* orthorhombic In1 N2 Sc1 (Pmn2_1, orthorhombic), uniaxial [001] strain of +0.8%: GGA-PBEsol static dielectric constant ε0 12.4
* triclinic Cr1 La2 Mg1 O6 (P-1, triclinic): PBE+U lattice parameter along the a axis 5.497 Å, lattice constant b 5.530 Å, lattice parameter c 5.550 Å